bare Ru(0001) slab, reaction Ru(tmm)(CO)3 → Ru(tmm)(CO)2* + CO* (Ru(tmm)(CO)3 = tricarbonyl(trimethylenemethane)ruthenium) at a full inhibitor layer of isopropanol (bound by iPrOH → C3H7O* + ½ H2; 3.8 per nm²), less one molecule per cell,, 1.57 nm² supercell by rev-vdW-DF2//r²SCAN+rVV10 (remark: not checked against measurements; the inhibitors move aside, over an unknown barrier) => ΔE_rxn (separated reactants → adsorbed products) -2.58 eV